Computed values

Formula	Space group	Case	Functional	Remark	Result	experimental value
hcp Co	P63/mmc	at 10 GPa	PBEsol	-	lowest optical phonon at the zone centre (negative if imaginary) 174.9 cm⁻¹	-
Cd1 O10 Sn4 Zn1	Amm2, No. 38	-	PBEsol	-	volume 14 Å³/atom	-
Nb2 Pd1 Pt1 Si2	Pmn2_1, No. 31	+2% equibiaxial strain in (001)	PBEsol	-	density of states within about 0.4 eV of the Fermi level 0.563 states/eV per atom; energy relative to the unstrained cell 12.65 meV/atom; mean in-plane stress, positive in tension 6.830 GPa	-
Co1 Fe3	Pmm2, No. 25	-	PBEsol	-	density 9.589 g/cm³; mean distance to the nearest neighbour 2.377 Å; lattice constant a 2.424 Å; lattice constant b 3.846 Å; lattice constant c 4.207 Å; mean distance from the Fe site to its 12 nearest neighbours 2.403 Å	-
S1 Se1 W1	P-3m1, No. 164	-	GFN1-xTB (tight binding)	-	volume 18 Å³/atom	-
Cr3Si-type V3Pt	-	-	PBEsol	-	formation energy -0.5 eV/atom	-
S	P3221	-	LDA	doubtful: it relaxed to a cell whose proportions differ from the given one's by over 8%	bulk modulus 26 GPa	S (orthorhombic, Fddd): bulk modulus 7.7 GPa
In2 N5 Sc2 Y1	Imm2, No. 44	-	PBE	doubtful	hole mass (harmonic mean over directions) 0.468 m_e	-
Ge1 S2 Se2 Sn1	-	two-dimensional structure	MS2	-	ionization energy 6.1 eV	-
β-Si3N4	-	initial structure: P63/m	PBE0@PBE	-	theoretical band gap 6.5 eV	Si3N4 (amorphous): band gap 5.0 eV (approximate value)
Ga1 N7 Sc6	Immm, No. 71	-0.5% equibiaxial strain in (100)	PET-MAD-S 1.6 (machine-learned potential)	-	energy relative to the unstrained cell 0.822 meV/atom; mean in-plane stress, positive in tension -2.410 GPa	-
B2 HfCo	-	-	PBEsol	not the ground state; doubtful	shear modulus (Hill average) 47.83 GPa; Young's modulus (Hill average) 130.9 GPa; elastic constant C12 138.7 GPa; largest spin moment on one atom 0.443 μB; Poisson's ratio (Hill average) 0.368; longitudinal speed of sound in a polycrystal 4.176 km/s	-
Ge1 O8 Si1 Sn2	Pm, No. 6	+0.5% equibiaxial strain in (001)	MACE-MPA-0 (machine-learned potential)	-	volume 11 Å³/atom	-
Bi1 Nb1 O7 Y2	Imma, No. 74	-	HSE06	-	theoretical band gap 3.1 eV	-
F1 Ga1 Mn1 O5 Sr2	Pmmm, No. 47	-	r2SCAN	not the ground state	net magnetic moment 0.3 μB/atom	-
VOsGe	Cm	-	PBE	-	volume 15 Å³/atom	-